DFT results

At the r2SCAN level, Fe5Co4Ge (R-3m, No. 166) shows a compression modulus of 208 GPa. At the r2SCAN level, MgZr5In3 (P63/mcm, No. 193) shows a compression modulus of 97 GPa. According to r2SCAN, Sc4Pt3Ga (Im-3m, No. 229) has a compression modulus of 134 GPa. According to r2SCAN, ScTi2Cu4 (I4/mmm, No. 139) has a compression modulus of 131 GPa. At the r2SCAN level, TiNb3Al2C2 (P3m1) shows a compression modulus of 176 GPa. At the r2SCAN level, Th2Co6B (Fm-3m, No. 225) shows a compression modulus of 160 GPa. At the r2SCAN level, TiNi3Al2 (P-3m1, No. 164) shows a compression modulus of 179 GPa. At the r2SCAN+U level, NH4Cu(HSeO3)2Cl (Pnma, No. 62) shows a compression modulus of 35 GPa. According to r2SCAN, strontium tantalum gallium silicate (Sr3Ga3TaSi2O14) (P321, No. 150) has a compression modulus of 106 GPa. At the r2SCAN level, Ti2Ta2In (I4/mmm) shows a compression modulus of 137 GPa. At the r2SCAN level, Ra3Al3N5 (C2/c) shows a compression modulus of 83 GPa. According to r2SCAN, Sr2Y2O5 (Pbam, No. 55) has a compression modulus of 88 GPa. At the r2SCAN+U level, Ca2MoO4 (Pbca, No. 61) shows a compression modulus of 142 GPa. At the r2SCAN level, Pd2AsTe (P-6m2, No. 187) shows a compression modulus of 117 GPa. According to r2SCAN+rVV10, CrO(PO4) (Pnma) has a compression modulus of 50 GPa. According to r2SCAN, Sr2Au3In4 (P-62m, No. 189) has a compression modulus of 62 GPa. At the r2SCAN+rVV10 level, Ba5Bi3F (Pnma, No. 62) shows a compression modulus of 30 GPa. According to r2SCAN, L12 HfRh3 has a compression modulus of 240 GPa. At the r2SCAN level, Ti2GeSi (P21/m, No. 11) shows a compression modulus of 145 GPa. At the r2SCAN+rVV10 level, Y6Ir5 (Immm, No. 71) shows a compression modulus of 121 GPa. According to r2SCAN, Sr4GaSi3 (Amm2, No. 38) has a compression modulus of 43 GPa. At the r2SCAN level, Th3Ru2Al4 (P-62m, No. 189) shows a compression modulus of 107 GPa. According to r2SCAN+rVV10, CaAl2P2 (P63/mmc, No. 194) has a compression modulus of 75 GPa. At the PBEsol level, Y4Pd3Ga16 (P4/mmm, No. 123) shows a compression modulus of 93 GPa. At the r2SCAN level, PbGe3 (P-4m2) shows a compression modulus of 53 GPa. At the r2SCAN+U level, BiCoO(AsO4) (P-1, No. 2) shows a compression modulus of 69 GPa. At the r2SCAN level, Zr2Ga (I4/mcm, No. 140) shows a compression modulus of 112 GPa. According to r2SCAN+U, Ba3CrSe5 (P63/mcm, No. 193) has a compression modulus of 39 GPa. According to r2SCAN+U, K2ZrV2O8 (P-3, No. 147) has a compression modulus of 35 GPa. At the r2SCAN+rVV10 level, Ta2TeSe2 (P21/m, No. 11) shows a compression modulus of 81 GPa. According to r2SCAN+rVV10, 3R β-CuSCN (R3m) has a compression modulus of 57 GPa. According to r2SCAN+rVV10, NiZn5 (P-62m, No. 189) has a compression modulus of 125 GPa.